[PBEsol] wurtzite Al0.67Sc0.33N with Ca on 8.33% of the cation sites and Ti on 8.33% of the cation sites, stress-free, one quasi-random Al24Sc16Ti4Ca4N48 cell, uniform polarization reversal through the layered hexagonal structure (remark: not checked against measurements): polarization switching barrier = 32.8 meV per formula unit, end-point energy difference of the switching path (final minus initial) at fixed dopant arrangement = 19.6 meV per formula unit, spontaneous polarisation along c, taken as half the switched charge = 91.6 μC/cm2